First-principles data

GeCN2O (space group Cc) by DFT-HSE06 => calculated band gap Eg 5.8 eV
monoclinic Ge2 S1 Sn1 Te2 (space group Cm), (010) face, 8.4 Å film by DFT-PBE => ionization potential 4.7 eV
SrPbTi2O6 (space group Fm-3m) by DFT-r2SCAN => average volume per atom 12 Å³ per atom
rhombohedral Bi1 Cl6 Li1 (space group R-3), Zn_Li center, 1 in 4 by SevenNet-l3i5+D3(BJ) (machine-learned potential) => ΔE_sub 0.3 eV
Cu3Al4 (space group C2/m), Cd substituting for Al (next to 5 Al and 7 Cu), 1 in 20 by DFT-PBE => lattice constant a 8.793 Å, b-axis lattice constant 2.888 Å, unit-cell edge length c 7.937 Å, avg. dopant–NN distance (12 neighbors) 2.802 Å, per-atom volume change ΔV/V0 1.108 %
In5GaN6 (space group P31m), Zn substituting for In (site 2 of 2), 1 in 15 by DFT-PBEsol => ΔE_sub 1.4 eV
rhombohedral B2 Cd1 O6 Zr1 (space group R-3), Ge_B center, 1 in 8 by PBE0@PBE => calculated largest energy gap near the Fermi level 2.570 eV, calculated energy of the lowest unoccupied state relative to the highest occupied state 2.332 eV, total magnetization of the cell 1 μ_B, maximum local spin moment 0.213 μ_B
TiNb2MoN4 (space group P-3m1), neutral Mo vacancy, 32-atom cell by DFT-PBEsol => mean radial displacement of the defect's first coordination shell (positive outward) 0.028 Å, maximum host-atom displacement Δr_max 0.141 Å